Simulation summary

formula	symmetry	system	theory	E_surf [J/m^2]
B2GeMo5	I4/mcm	(001) surface plane	DFT (r2SCAN)	2.41
SrCu4As2	R-3m	(10-17) surface	DFT (r2SCAN)	0.81
Pb4Hf3TiO12	Pm	(010) surface	DFT (r2SCAN)	1.27
GaZr3	I-4	(110) surface plane	DFT (r2SCAN)	1.64